According to PBEsol on HSE06 geometries, the model's 9 Zn atoms bonded to five O in the amorphous InGaZn4O7 in a stack of amorphous Al2O3 on amorphous InGaZn4O7 (remark: atoms' shifts narrowly missed their lab check; one small model of the interface) has an average initial-state Zn 2p core-level shift relative to the mean binding energy inside the amorphous InGaZn4O7 of -0.13 eV, a minimum Zn 2p binding-energy shift in the initial-state approximation, referenced to the mean line inside the amorphous InGaZn4O7 layer of -0.42 eV and a maximum initial-state Zn 2p core-level shift relative to the mean line inside the amorphous InGaZn4O7 of 0.28 eV. At the PBEsol on HSE06 geometries level, the model's 7 Zn atoms bonded to five O in the amorphous InGaZnO4 in a stack of SiO2 on InGaZnO4 (both amorphous, model 2) (remark: atoms' shifts narrowly missed their lab check; one small model of the interface) shows an average initial-state Zn 2p core-level shift relative to the mean binding energy inside the amorphous InGaZnO4 of -0.18 eV, a minimum Zn 2p binding-energy shift in the initial-state approximation, referenced to the mean line inside the amorphous InGaZnO4 layer of -0.47 eV and a maximum initial-state Zn 2p core-level shift relative to the mean line inside the amorphous InGaZnO4 of 0.07 eV.